Q: What does vdW-DF give for a (110)-oriented tetragonal silver gallium sulfide surface (6.1-Å-thick slab)?
A: The conduction band minimum below the vacuum level is 3.96 eV.

Task: estimate the SevenNet-0 (machine-learned potential) result for a neutral Va_Be center in KBBF (KBe₂BO₃F₂) (R32) (36-site supercell, all Δμ = 0 relative to the elemental phases).
Answer: formation enthalpy 9.25 eV

Task: estimate the GGA-PBE result for a (112̄0)-oriented WSiC₂ surface (P3m1) (9.3-Å-thick slab).
Answer: surface formation energy 1.98 J m-2

Q: What does HSE06@PBE give for ordered Cd₀.₅Zn₀.₅S (P3m1)?
A: The calculated largest Eg near the Fermi energy is 2.391 eV and the calculated occupied-unoccupied gap is 2.391 eV.